First-principles data

Crystal  Space group  Case  Functional  Remark  Result
monoclinic Ge7Si9  Cm  neutral vacant Si site (site 3 of 9), 48-atom host supercell  r²SCAN  -  mean outward relaxation of the nearest neighbours around the defect -0.208 Å; maximum host-atom displacement 0.334 Å
CsPbInBr4Cl2  C2  -  HSE06  doubtful: it includes the strain energy of another functional's geometry  alloy formation enthalpy from the P312 parent compounds CsPbInCl6 and CsPbInBr6 0.075 meV/atom
CrNiP  Pnma  (001) surface, 6.7 Å film  PBEsol  not the ground state  DOS within ~0.2 eV of EF 0.832 states/eV per atom; near-EF spin polarization 16.92 %; largest on-site spin moment 2.736 Bohr magnetons
rhombohedral scandium bromide  R-3  atomically thin sheet, 1L  HSE12  -  conduction band minimum below the vacuum level 3.5 eV
Ta2VO6  P42/mnm  Li substituting for Ta, 1 in 8  HSE06  not the ground state; doubtful: it includes the strain energy of another functional's geometry  ΔE_sub 1.4 eV
V5Al3  I4/mmm  (100) surface, 3.7 Å film  HISS  doubtful: it includes the strain energy of another functional's geometry  surface energy 2.3 J/m2
InSiTe3  -  atomically thin sheet  PBEsol  -  conduction band minimum below the vacuum level 4.4 eV
Hf2MoGe2  P4/mbm  -  v2-sregTM  -  computed energy band gap 0.0 eV
In2S3  R-3c  Nb substituting for In, 1 in 12  WC  doubtful: the moment doesn't fit the electron count, so bands are partly filled on this k-mesh  total magnetic moment per cell 1.375 Bohr magnetons; largest on-site spin moment 0.683 Bohr magnetons
tetragonal Sr2CaCu2  P4/mbm  -  r²SCAN  -  lattice parameter a 8.105 Å; lattice parameter c 4.570 Å
tetragonal Ti4NO  I41md  (110) surface plane, 12.3 Å thin film  r²SCAN  -  avg. NN distance rNN 2.047 Å; film thickness t from the outermost nuclear positions 11.39 Å; closest atom–atom distance 1.950 Å
triclinic Rb2Sb2SSe3  P1  P dopant on a Se site (site 1 of 3), 1/12 substitution  r2SCAN+rVV10  doubtful: it includes the strain energy of another functional's geometry  ΔE_sub 2.0 eV